Calculated properties

[DFT (r2SCAN)] Ce₂Ni₂Sn (Immm): interband contribution to ε2 at 3 eV = 15, interband contribution to ε2 at 5 eV = 7.1
[DFT (r2SCAN)] Sc₃GaO (Pm3̄m): interband contribution to ε2 at 3 eV = 11, interband contribution to ε2 at 5 eV = 9.3
[DFT (r2SCAN)] molybdenum phosphide (I4₁md): interband contribution to ε2 at 0.5 eV = 40, interband contribution to ε2 at 0.75 eV = 35, interband contribution to ε2 at 1 eV = 15, interband contribution to ε2 at 1.25 eV = 12, interband contribution to ε2 at 1.5 eV = 12, interband contribution to ε2 at 2 eV = 19
[r²SCAN+rVV10] La₄BiAs₃ (Pmmm): interband contribution to ε2 at 0.5 eV = 8.3, interband contribution to ε2 at 0.75 eV = 11, interband contribution to ε2 at 1 eV = 10, interband contribution to ε2 at 1.25 eV = 9.5, interband contribution to ε2 at 1.5 eV = 9.8, interband contribution to ε2 at 2 eV = 8.2
[DFT (r2SCAN)] La₂RuAg (Amm2): interband contribution to ε2 at 3 eV = 12, interband contribution to ε2 at 5 eV = 5.2
[r²SCAN+U] Sr₃FeGe₂O₉ (P3̄m1): interband contribution to ε2 at 3 eV = 2.8, interband contribution to ε2 at 5 eV = 1.1
[DFT (r2SCAN)] Sr₃Cu₄Zn₇ (C2/m): interband contribution to ε2 at 3 eV = 5.4, interband contribution to ε2 at 5 eV = 3.9
[DFT (r2SCAN)] Y₂IrIn (P4/mmm): interband contribution to ε2 at 0.5 eV = 41, interband contribution to ε2 at 0.75 eV = 28, interband contribution to ε2 at 1 eV = 26, interband contribution to ε2 at 1.25 eV = 28, interband contribution to ε2 at 1.5 eV = 19, interband contribution to ε2 at 2 eV = 13
[DFT (r2SCAN)] AuIn₂Ga₂ (P4/mbm): interband contribution to ε2 at 3 eV = 8.9, interband contribution to ε2 at 5 eV = 2.9
[r²SCAN+rVV10] LaY2Se3 (P-3m1): interband contribution to ε2 at 0.5 eV = 18, interband contribution to ε2 at 0.75 eV = 5.4, interband contribution to ε2 at 1 eV = 2.9, interband contribution to ε2 at 1.25 eV = 2.3, interband contribution to ε2 at 1.5 eV = 1.9, interband contribution to ε2 at 2 eV = 2.5
[DFT (r2SCAN)] TiNbCr₄ (F4̄3m): interband contribution to ε2 at 3 eV = 23, interband contribution to ε2 at 5 eV = 9.5
[DFT (r2SCAN)] Ti₅Co (P6₃/mmc): interband contribution to ε2 at 0.5 eV = 77, interband contribution to ε2 at 0.75 eV = 68, interband contribution to ε2 at 1 eV = 58, interband contribution to ε2 at 1.25 eV = 41, interband contribution to ε2 at 1.5 eV = 34, interband contribution to ε2 at 2 eV = 20